Computed values

Compound; Space group; Case; Method; Result
C15 Au2Pb; -; +1% biaxial strain in the (001) plane; DFT-PBEsol; "energy relative to the unstrained cell 1.604 meV/atom; mean in-plane stress, positive in tension 1.225 GPa"
FeSi-type cobalt monosilicide; -; +1% biaxial strain in the (001) plane; DFT-PBEsol; "energy relative to the unstrained cell 2.689 meV/atom; mean in-plane stress, positive in tension 4.199 GPa"
CdZn2S2Se; I-4m2; -1% uniaxial strain along [100]; CHGNet 0.3.0 (machine-learned potential); "energy relative to the unstrained cell 0.347 meV/atom; uniaxial stress, positive in tension -0.450 GPa"
SnGe6Pb; Pm; +1% biaxial strain in the (100) plane; GFN1-xTB (tight binding); "energy relative to the unstrained cell 1.618 meV/atom; mean in-plane stress, positive in tension 0.919 GPa"
magnesium germanium nitride; R3m; +1.5% biaxial strain in the (0001) plane, other dimensions held; PET-OMat-S (machine-learned potential); "energy relative to the unstrained cell 5.260 meV/atom; mean in-plane stress, positive in tension 4.470 GPa"
strontium aluminum niobate; P4/mmm; +1.6% biaxial strain in the (001) plane; DFT (LDA); "energy relative to the unstrained cell 7.297 meV/atom; mean in-plane stress, positive in tension 6.256 GPa"
ordered PtGe0.5Si0.5; Pmc2_1; +3.38% shear strain between [001] and [100]; MACE-MPA-0 (machine-learned potential); "energy relative to the unstrained cell 2.620 meV/atom; shear stress 1.546 GPa"
clinopyroxene-type lithium metavanadate; -; +3% uniaxial strain along [001]; DFT-PBEsol; "energy relative to the unstrained cell 2.583 meV/atom; uniaxial stress, positive in tension 2.568 GPa"